First-principles data

revTPSS predicts that Zr3O (space group P6322) has a calculated band gap of 0.00 eV.